Calculated properties

Calculations on the etch step (*O)2SiF2 + HF(g) + MeOH(g) → (*O)SiF3 + *OH + CH3OH(g) (HF breaking the Si-O back bond, with MeOH as the proton's relay; once the site has reacted with 1 HF) on a-SiO₂ surface with OH coverage of 4.1 nm⁻² (central Si with r(Si–F) = 1.57, 1.58 Å and r(Si–O) = 1.60, 1.61 Å before reaction, scissile bond 1.61 Å, A_cell = 1.45 nm²) with HSE06-D3(BJ)//r2SCAN+rVV10 with a ωB97M-V cluster correction (remark: not checked against measurements; one patch of a glass that a learned potential made; one site of one small amorphous model; the surface is metastable, as it has a lower form) yield a co-adsorption energy of both molecules before reaction (negative if bound) of -1.50 eV, a reaction energy (from the separated reactants to the separated products) of -0.59 eV, a reaction energy (from the separated reactants to the adsorbed products, before desorption) of -1.20 eV and a desorption energy of the gaseous product of 0.61 eV.